Simulation summary

Task: estimate the r2SCAN + T-matrix and Boltzmann transport result for P_{C} in zinc-blende silicon carbide (charge state +1, free-carrier scattering neglected, defect concentration 1 × 10²⁰ cm⁻³) (remark: this method missed its lab check on dopants that give free carriers; the defect's scattering is probably a little low; may not be converged in the phonon mesh).
Answer: relative decrease in lattice thermal conductivity κ_L at 300 K 35 % and defect contribution to the thermal resistivity at 300 K 1.1 m K/kW